Calculated properties

Crystal & Space group & System & Method & Remark & Result & experimental value \\
\hline
double perovskite La2FeCoO6 & R-3 & under uniaxial strain of -2.25% in the [0001] direction & DFT (r2SCAN) & - & maximum spin magnetic moment on a single atom 3.927 μ_B; strain-induced change in total energy 4.872 meV atom⁻¹; stress along the uniaxial loading direction (positive for tension) -5.882 GPa & - \\
NiV2S4 & C2/m & lattice fixed to that of NiAl2S4 & MGGAC & - & maximum spin magnetic moment on a single atom 1.911 μ_B & - \\
manganous oxide & Cm & under an applied pressure of 2 GPa & BLYP & - & maximum spin magnetic moment on a single atom 4.122 μ_B & MnO (rock-salt, Fm-3m) at ambient pressure: ordered moment = 4.7 μB (for Mn) \\
MgCoC4N4Se4 & I-4 & - & hybrid DFT (HSE06) & - & maximum spin magnetic moment on a single atom 2.515 μ_B & - \\
FePd4Au & Pmmm & parallel spin configuration & DFT (r2SCAN) & - & maximum spin magnetic moment on a single atom 3.518 μ_B & - \\
FePd2Cu & I4/mmm & AFM ↑↓↑↓ & DFT (r2SCAN) & - & maximum spin magnetic moment on a single atom 3.488 μ_B; energy relative to the FM-initialized state 153.3 meV per Fe atom & - \\
Zn3CuO4 & P-43m & - & DFT (PBEsol) & - & maximum spin magnetic moment on a single atom 0.547 μ_B; Poisson's ratio from the Hill-averaged bulk and shear moduli 0.423 & - \\
Cr3Ru5B2 & P4/mbm & - & DFT (PBE) & - & maximum spin magnetic moment on a single atom 2.190 μ_B & - \\
Cs2LiCrH6 & P-3m1 & - & MS2 & - & maximum spin magnetic moment on a single atom 2.661 μ_B & - \\
Mn4TaNbO9 & P3c1 & lattice fixed to that of Mg4TaNbO9 & DFT (PBEsol) & - & maximum spin magnetic moment on a single atom 4.371 μ_B & - \\
C10H2CuF12O4 & P-1 & at 1 GPa & DFT (LDA) & - & maximum spin magnetic moment on a single atom 0.533 μ_B & - \\
Li2EuGeS4 & I-42m & biaxially strained by +1.5% in the (100) plane, cell otherwise fixed & M05-2X & - & maximum spin magnetic moment on a single atom 6.874 μ_B & - \\
MnGaNO & Pca2_1 & - & DFT (PBEsol) & not the ground state & maximum spin magnetic moment on a single atom 4.338 μ_B; median optical excitation energy 5.497 eV & - \\
CrSeBr & C2/m & on the lattice of CrTeBr & DFT (r2SCAN) & - & maximum spin magnetic moment on a single atom 3.286 μ_B & - \\
TiMn2S6 & P-3m1 & - & hybrid DFT (HSE06) & - & maximum spin magnetic moment on a single atom 3.418 μ_B & - \\
NiTa2Cl12 & P-1 & -3.6% axial strain along [100] at fixed cross-section & r²SCAN+rVV10 & - & maximum spin magnetic moment on a single atom 1.598 μ_B; strain-induced change in total energy 5.292 meV atom⁻¹; stress along the uniaxial loading direction (positive for tension) -2.143 GPa & - \\